Computed values

Crystal; System; Functional; Remark; Result
Ru substituting for Al at the Σ5 (310)[001] symmetric tilt grain boundary in RhAl with the CsCl structure; one segregated atom for every 0.84 nm² of boundary; r²SCAN; "not checked against measurements; a lower, rearranged form isn't counted"; solute segregation energy to the energetically preferred site from a substitutional site in bulk RhAl (negative if bound) -1.19 eV
gaseous SnH(NMe2)3; -; PBE0-D3(BJ); -; "r(Sn-H) between the central atom and the ligand 1.714 Å; closest Sn-N separation between the central atom and its ligands 2.014 Å; longest Sn–N coordination distance at the Sn center 2.024 Å; intrinsic atomic orbital partial charge on the central tin 1.28 e; net Bader charge on the Sn center 1.99 e"